Y5BiSb4 (space group R-3m) | r²SCAN+rVV10 | elastic constant (C11) 115 GPa | elastic constant (C12) 32.4 GPa | elastic constant (C13) 46.6 GPa | elastic constant (C33) 101 GPa | elastic constant (C44) 55.4 GPa | elastic constant (C14) 19.8 GPa
Cu2(NO3)4·5H2O (space group C2/c) | r²SCAN+rVV10 | elastic constant (C44) 5.8 GPa | elastic constant (C55) 11.3 GPa | elastic constant (C66) 17.7 GPa | elastic constant (C15) -1.9 GPa | elastic constant (C25) -2.0 GPa | elastic constant (C35) 5.1 GPa